First-principles data

Q: What does r²SCAN+D3(BJ) give for B₄N₃P (#187)?
A: The lattice constant a is 2.714 Å, the lattice constant c is 13.43 Å, the density is 2.253 g/cm³ and the mean distance to the nearest neighbour is 1.567 Å.